Simulation summary

Compound  Space group  Case  Method  Film thickness t from the outermost nuclear positions [Å]  Shortest interatomic distance [Å]
ScSH  P-6m2  (11-20) surface, 5.2 Å film  HSE06  3.795  1.859